## ZrSiO4 (I41/amd), Ni migration by the interstitial mechanism, path: the lowest for long-range travel along one line, charge +2
HSE06 results
remark: the supercell may bias an open shell's anisotropy; not checked against measurements
minimum eigenvalue of ΔPij = Pij(saddle) − ⟨Pij(ground state)⟩, averaged over orientations, P being the elastic dipole tensor (positive for expansion): -1.0 eV
middle principal value of the elastic dipole difference between the transition state and the orientational average of the ground state, positive for expansion: 3.4 eV
largest principal value of the saddle-point elastic dipole tensor relative to the orientationally averaged ground-state dipole tensor (positive for lattice expansion): 6.5 eV

## hexagonal boron nitride, Be_B–N_B center, at the measured lattice, charge -1, atom: N with 2 B at 1.40 Å and 1 Be at 1.54 Å, 1.5 Å from the defect
HSE06 ΔSCF on r²SCAN geometries results
remark: such values missed their lab check
N 1s core-level shift (CLS) referenced to the ideal bulk crystal: -2.48 eV

## diamond cubic Si (Fd-3m), Ge on Si's site next to Se on Si's site, charge +1, spin 1/2, about C3v symmetry, nucleus: Si with 3 Si at 2.34 to 2.35 Å and 1 Se at 2.51 Å, 4.21 Å from the atom with the most spin, mean of 3 alike
DD-PBE0 on HSE06 geometries results
remark: probably depends on the cell's size; the isotropic part lacks core polarization
isotropic ²⁹Si hyperfine parameter A_iso: -15.7 MHz
²⁹Si anisotropic HFCC A_aniso (A∥ = A_iso + 2A_aniso): -10.8 MHz

## hydroxylated m-HfO2(001), 7.6 bridging OH groups per nm², ordered monolayer of the aminosilane C12H29NSi (O-H* + R-SiMe2(NMe2) → O-SiMe2R* + HNMe2, R = octyl), surface density 2.53 molecules per nm², 2 in each cell
BEEF-vdW on rev-vdW-DF2 geometries results
remark: not checked against measurements
energy of reaction per attached molecule starting from the unfunctionalised substrate and the gas (negative if downhill): -1.04 eV

## Rh(111) (clean surface), surface Rh atom (bonded to 9 Rh, and to Ga of the adsorbate; level with the adsorbate-free surface's top heavy atom; one of 2 alike) beside reacted GaCl3 (split into ClGa (on Rh) and 2 × Cl (on Rh)), surface coverage 1.01 nm⁻²
r²SCAN+rVV10 results
remark: other products may be lower
min. Rh-Rh bond distance: 2.62 Å
longest Rh–Rh bond: 2.77 Å
bond length between surface Rh and adsorbate Ga: 2.42 Å

## Si-Si oxidation in the Si(SiH3)F2-SiH3 silicon cluster model by H2O2(aq), stepwise oxidative pathway, 1 M etchant, 2 added explicit waters
PBE0-D3(BJ)/SMD//B3LYP-D4 results
remark: this method missed its lab check; in ωB97M-V/SMD it lies below a neighboring minimum, so is no barrier from that side
Gibbs free energy difference ΔG at 25 °C of transition state 1 (Si-O formation accompanied by H transfer) with respect to the sum of the isolated reactants: 37.4 kJ/mol

## rutile TiO2 with 4 P for Ti and 1 Ti vacancy in 16 formula units, lowest arrangement found, stress-free, space group P1, the ideal rutile cell's axes a ≤ b
r²SCAN+rVV10 results
remark: not checked against measurements; the rutile cell can't hold a distortion that may lower it; the cell is polar, so this may be a frozen ferroelectric's response; undoped rutile TiO2 comes out much too soft; includes local shifts around the defects
ionic dipole moment per unit volume from formal charges: 26.0 μC/cm2

## low-cristobalite SiO2 (101) facet terminated by single silanols at 4.9/nm², surface O atom (bonded to Si, and to In of the adsorbate; 0.4 Å below the adsorbate-free surface's top heavy atom) beside the adsorbed product of the step O-InCl2* + Sb(SiMe3)3 → O-InCl(Sb(SiMe3)2)* + SiMe3Cl (earlier: InCl3 monomer binds at O-H and loses Cl as HCl), surface coverage 0.61 nm⁻²
r²SCAN+rVV10 results
remark: the product may have lower forms
internuclear distance of the oxygen-silicon bond: 1.59 Å
bond length between surface O and adsorbate In: 2.03 Å